Calculated properties

When MnGe3SSe3 (space group Pm) is calculated with rev-vdW-DF2, the mean distance from the Mn site to its 3 nearest neighbours is 2.713 Å.